Computed values

r2SCAN with the RPA's correction gives D022 Ga3Hf an average vacancy-set energy with RPA correction of 1.63 eV.